First-principles data

* α-aluminum oxide, defect pair of C replacing O and H at an interstitial site, charge +3, atom: Al with 5 O at 1.79 to 1.92 Å and 1 H at 1.82 Å, 1.8 Å from the defect: r2SCAN ΔSCF (remark: such values missed their lab check, which had only other elements) Al 2p core-level binding energy shift from the defect-free crystal 1.48 eV, initial-state component of the aluminum 2p XPS chemical shift, referenced to the defect-free host 1.56 eV, screening contribution to the Al 2p binding-energy shift with respect to the pristine crystal -0.08 eV